Simulation summary

Formula & Symmetry & Case & Method & Remark & Result \\
\hline
MgBaAsH & P4/nmm, no. 129 & (101) slab, film thickness 11.9 Å & HSE06 & - & z_max − z_min of the slab's atomic positions 11.19 angstrom; min. internuclear distance 2.525 angstrom \\
SrBe2PAs & I4mm & (100) surface, 5.6 Å film & r²SCAN & doubtful: the cells may differ in a second way, such as a distortion that only some of them made, so their differences needn't come from the stated change & z_max − z_min of the slab's atomic positions 4.178 angstrom \\
dittmarite-type KH2NiPO5 & - & (100) slab, film thickness 11.0 Å & HSE06 & - & z_max − z_min of the slab's atomic positions 10.36 angstrom; min. internuclear distance 0.974 angstrom \\
HCoOCl & P6_3mc, no. 186 & (11-20) slab, film thickness 4.9 Å & HSE06 & - & z_max − z_min of the slab's atomic positions 5.624 angstrom; min. internuclear distance 0.971 angstrom \\
TaH2 & Fm-3m & (111) surface, 20.8 Å film & r²SCAN & - & z_max − z_min of the slab's atomic positions 19.74 angstrom; min. internuclear distance 1.869 angstrom \\
PdKCsH2 & I4mm, no. 107 & (110) slab, film thickness 12.0 Å & HSE06 & - & z_max − z_min of the slab's atomic positions 9.940 angstrom; min. internuclear distance 1.684 angstrom \\
K2HOCl & P2_1/m, no. 11 & (010) slab, film thickness 8.3 Å & HSE06 & - & z_max − z_min of the slab's atomic positions 7.785 angstrom; min. internuclear distance 0.958 angstrom \\
KHBr2 & I4/mcm, no. 140 & (100) slab, film thickness 14.5 Å & HSE06 & - & z_max − z_min of the slab's atomic positions 14.11 angstrom; min. internuclear distance 1.507 angstrom \\